First-principles data

When Mn$_2$CaN$_2$ (P$\bar{3}$m1) is calculated with r2SCAN+rVV10, the largest local moment is 3.42 Bohr magnetons and the magnetization is 0.00 T.